Calculated properties

Q: What does PBEsol give for In4SnO8 (C2/m) (remark: doubtful)?
A: The harmonic average of the effective mass of holes over crystal directions is 2.925 m₀.